We ran DFT (r2SCAN) on cubic W [Pm-3n] (A15 structure, in shear on (001) along [110], other stresses relaxed) (remark: past the first instability in r2SCAN) and found that its W–W distance for the most elongated W–W neighbor pair under 28% shear strain is 3.117 Å.